## Hf₂CN (space group No. 166)
r²SCAN results
crystallographic density Dx: 13.17 g/cm³
ΔE vs. competing phases: 37 meV/atom
E_coh per atom: 7.81 eV per atom
total density of states (TDOS) at EF: 0.21 per eV per atom

## La₃Pd₄Ga₇ (space group No. 12)
r²SCAN results
crystallographic density Dx: 8.02 g/cm³
ΔE vs. competing phases: 61 meV/atom
E_coh per atom: 4.23 eV per atom
total density of states (TDOS) at EF: 0.45 per eV per atom

## CuInO₃ (space group No. 160)
r²SCAN results
crystallographic density Dx: 6.67 g/cm³
ΔE vs. competing phases: 85 meV/atom
E_coh per atom: 4.12 eV per atom
total density of states (TDOS) at EF: 0.34 per eV per atom

## GeSi₁₅F₆₄ (space group No. 215)
rev-vdW-DF2 results
crystallographic density Dx: 2.20 g/cm³
ΔE vs. competing phases: 0 meV/atom

## Cs₂AgNbSe₄ (space group No. 70)
r2SCAN+rVV10 results
crystallographic density Dx: 4.71 g/cm³
ΔE vs. competing phases: -24 meV/atom
E_coh per atom: 3.91 eV per atom

## In₈Sb(AsF₆)₇F₆ (space group No. 148)
r²SCAN results
crystallographic density Dx: 4.21 g/cm³
ΔE vs. competing phases: 280 meV/atom
E_coh per atom: 3.55 eV per atom

## KSbO₃ (potassium metaantimonate) (space group No. 227)
r2SCAN+rVV10 results
crystallographic density Dx: 4.85 g/cm³
ΔE vs. competing phases: 18 meV/atom
E_coh per atom: 4.28 eV per atom

## LiSnTe₂ (space group No. 15)
r²SCAN results
crystallographic density Dx: 5.66 g/cm³
ΔE vs. competing phases: 25 meV/atom
E_coh per atom: 2.89 eV per atom
total density of states (TDOS) at EF: 0.37 per eV per atom

## Y₃GaTe₂ (space group No. 12)
r²SCAN results
crystallographic density Dx: 5.72 g/cm³
ΔE vs. competing phases: 13 meV/atom
E_coh per atom: 4.62 eV per atom
total density of states (TDOS) at EF: 0.22 per eV per atom

## Ti₇Pt₃ (space group No. 12)
r²SCAN results
crystallographic density Dx: 9.50 g/cm³
ΔE vs. competing phases: 101 meV/atom
E_coh per atom: 5.63 eV per atom
total density of states (TDOS) at EF: 0.86 per eV per atom

## Hf₂V₂C₃ (space group No. 12)
r²SCAN results
crystallographic density Dx: 9.73 g/cm³
ΔE vs. competing phases: 21 meV/atom
E_coh per atom: 7.28 eV per atom
total density of states (TDOS) at EF: 0.37 per eV per atom

## Bi₄MgTe₇ (space group No. 164)
r2SCAN+rVV10 results
crystallographic density Dx: 7.20 g/cm³
ΔE vs. competing phases: 6 meV/atom
E_coh per atom: 2.83 eV per atom